Calculated properties

With transition-state theory on RPBE with r2SCAN+rVV10's prefactor, we obtain for a single Ru adatom on Cu(111) with a quarter monolayer of I (remark: not checked against measurements; the adatom is metastable, as it's lower once it enters or rearranges the surface; functionals disagree on its spin; the added element's arrangement is assumed; only a scale, as the barrier is under 3 kT) a jump rate per path along the easiest diffusion direction at 250 °C of 3.8e+11 s⁻¹ and a jump rate per path along the easiest diffusion direction at 400 °C of 6.2e+11 s⁻¹.